Computed values

Formula  Space group  Case  Functional  Result  measured
KNa8V3O3S9  Cc  -  DFT-PBEsol  average volume per atom 21.5 A^3/atom  -
rhombohedral potassium zinc scandium oxide (KZn2ScO4)  R-3m  temperature: 300  DFT-r2SCAN  phonon thermal conductivity κph in the direction where it is highest, from the Boltzmann equation with r2SCAN at 300 K 17.00 W m⁻¹ K⁻¹; direction-averaged phonon thermal conductivity of the isotopically pure crystal at 300 K from the Boltzmann transport equation with r2SCAN 14.16 W m⁻¹ K⁻¹; four-phonon scattering fraction for heat-carrying modes at 300 K from the Boltzmann transport equation with r2SCAN 7.1 %; phonon mean free path at 50% cumulative lattice thermal conductivity at 300 K (BTE, r2SCAN) 28.6 nm; lattice thermal conductivity along the a axis at 300 K from the Boltzmann transport equation with r2SCAN 17.00 W m⁻¹ K⁻¹; r2SCAN lattice thermal conductivity κL in the b direction at 300 K from the phonon Boltzmann equation 17.00 W m⁻¹ K⁻¹  -
corundum-type chromia  -  -  DFT-r2SCAN  mass density 5.24 g/cm³; decomposition energy (negative if stable) -154 meV atom⁻¹; cohesion energy 5.53 eV per atom  density = 5.21 g/cm³ (corundum), cohesive energy = 5.5561 eV per atom (standard enthalpy of atomisation at 298 K)
orthorhombic hafnium zirconium nitride (Hf2ZrN)  Cmmm  -  DFT-r2SCAN  theoretical band gap 0.00 eV  -